DFT results

When MgAg₂TiS₄ in I-4 is calculated with hybrid DFT (HSE06), the volume is 22.9 Å^3/atom.